gas-phase reaction Mo(MeCp)(CO)(NO) + Si(OH)(NH2)3 → MoH(OSi(NH2)3)(MeCp)(CO)(NO), second reactant: a molecular model of a silanol on nitride; surface modeled: silicon nitride; ωB97X-D3(BJ); ΔSr(T = 298 K, P = 1 bar): -198.2 J/(mol K); ZPE contribution to the enthalpy of reaction: -2.0 kJ mol⁻¹
pristine Ru(0001) slab, gain peak (mostly the symmetric C-H stretch of CH3 bonded to N) in the infrared difference spectrum (after less before, reacting groups only, field normal to the surface, 20 cm-1 line width) of the step Hf(NMe2)4 → Hf(NMe2)3* + NMe2*, 1.0 nm² per periodic cell; r²SCAN+rVV10 (remark: such values missed their lab check in r2SCAN+rVV10; the product may have lower forms); harmonic vibrational wavenumber ν̃: 2911 cm^-1
the gas-phase dissociative ionization e⁻ + AuF3 → AuF2 + F⁺ + 2 e⁻; B2GP-PLYP-D3(BJ)//ωB97X-D3(BJ) (remark: not checked against measurements; an electronic state is unsure); thermochemical reaction threshold ΔE(0 K): 19.12 eV
isolated neutral Ru–Rh atom pair, best candidate found for the electronic ground state; scalar-relativistic r²SCAN; energy gap between the two lowest electronic configurations found at 0.7 Å: 0.03 eV; energy gap between the two lowest electronic configurations found at 0.8 Å: 0.26 eV; energy gap between the two lowest electronic configurations found at 0.9 Å: 0.28 eV; energy gap between the two lowest electronic configurations found at 1 Å: 0.04 eV; energy gap between the two lowest electronic configurations found at 1.1 Å: 0.24 eV; energy gap between the two lowest electronic configurations found at 1.2 Å: 0.48 eV
beta-MoSi2 [P6222], Se on Si's site; HSE (remark: an unsure finite-size correction; a charge may not be stable; this method missed its lab check); E(+2/+1) - E_VBM: 0.27 eV; E_CBM - E(+2/+1): 0.27 eV; E(+1/0) - E_VBM: 0.28 eV; E_CBM - E(+1/0): 0.26 eV
the gas-phase ligand exchange SiH2Cl2 + Zn(C2H5)2 → SiH2ClCH2CH3 + Zn(C2H5)Cl; CCSD(T)//ωB97X-D3(BJ) (remark: not checked against measurements); H(products) − H(reactants) at 298 K: -78.8 kJ mol⁻¹
otherwise hydrogen-terminated Si(001) 2x1 surface, reaction SbH3(g) → SbH2* + H* (dissociative adsorption) at the two atoms of one dimer (bare Ge and bare Ge), in-plane supercell area 2.36 nm²; HSE06-D3(BJ)//r²SCAN+rVV10 with a CCSD(T) cluster correction (remark: not checked against measurements); ΔE_ads before reaction (negative if bound): -0.83 eV; energy change on going from the separated reactants to the product: -2.33 eV
one Br atom on suspended graphene with a hexagonal hexavacancy whose 6 edge carbons are substituted with O; RPBE-D3(0) on r²SCAN+rVV10 geometries (remark: r2SCAN+rVV10 missed the one such barrier measured; the atom probably desorbs more easily than it passes; partly strain, at r2SCAN+rVV10's lattice constant); activation energy for crossing the sheet from the site where it lands: 1.58 eV
AlMe3 adsorbed on GaN(10-10), with one F on each top Ga and one H on each top N, 1.01 intact molecules per nm²; RPBE-D3//r²SCAN+rVV10 (remark: not checked against measurements; counts from the monomer, though the vapour can be largely dimers; at best metastable, as a reacted form is lower in r2SCAN+rVV10); adsorption energy (negative if bound): -0.86 eV
TaN(100) (cubic, clean, distorted), surface Ta atom (bonded to 5 N, and to O of the adsorbate; 0.6 Å below the adsorbate-free surface's top heavy atom) beside intact adsorbed H2O2, 0.65 nm⁻² coverage; RPBE ΔSCF on r²SCAN+rVV10 geometries (remark: its lab check passed, but had no case like this; the thin slab distorts; the surface is metastable, as it has a lower form; the slab is probably too thin, so it may be 0.4 eV off; its calibration, in a metal, may not carry over; at best metastable, as a reacted form is lower); Ta 4f7/2 XPS peak position on a Fermi-referenced binding-energy scale calibrated with one measured line: 23.74 eV
bare Ir(111), reaction WF5* → WF4* + F* (further dissociation; following WF6 → WF5* + F*; the grafted W is bonded to three Ir of the surface), 1.02 nm² cell; r²SCAN+rVV10; net Bader charge of the reacting W atom at the saddle point: 2.78 e; net Bader charge of the reacting F atom at the saddle point: -0.61 e
NiF2(110) slab, reaction Ni* + F* + HCl(g) → NiCl* + HF(g) at a top Ni atom (originally bonded to 5 F), 1.20 nm² slab cell; HSE06-D3(BJ)//r²SCAN+rVV10 (remark: not checked against measurements; a state may be metastable); reaction energy of the ligand's uptake: 0.01 eV
tetragonal perovskite barium titanium oxide, Na_Ti defect; DD-RSH-CAM (remark: the perfect host is probably unstable at 0 K; this charge state isn't settled); Na–O nearest-neighbour bond length for charge 0: 2.06 Å; Δr(Na) from the lattice site, q = 0: 0.46 Å; Na–O nearest-neighbour bond length for charge -3: 2.21 Å; Δr(Na) from the lattice site, q = -3: 0.10 Å
(Sc, Ta) co-doped monoclinic HfO2 (P21/c) with 6.25% Sc and 6.25% Ta on the cation sites, σ = 0, single SQS configuration, Hf28Sc2Ta2O64; r²SCAN+rVV10; direction-averaged clamped-strain static permittivity: 17.8; lowest eigenvalue of the clamped static dielectric tensor: 14.5; intermediate principal static dielectric constant at constant strain: 18.6; largest principal static εr at constant strain: 20.3
polar orthorhombic (Pca21) HfO2 with Mg on 3.12% of the cation sites and compensating vacancies on 1.56% of the O sites, (111) film at -3% biaxial strain, one quasi-random Hf31MgO63 cell, uniform polarization reversal with the polar and spacer layers swapping roles; HSE06 on r²SCAN+rVV10 geometries (remark: not checked against measurements); barrier height for polarization switching: 33.3 meV per formula unit
out-diffusion of H at the tetragonal WSi2(112) surface with Si termination, H areal density 1.2 nm⁻², from the energetically preferred site 2.15–4.3 Å below the surface to that in the top 2.15 Å; r²SCAN+rVV10 on rescaled rev-vdW-DF2 geometries (remark: not checked against measurements); overall electronic energy barrier (w/o ZPVE): 0.05 eV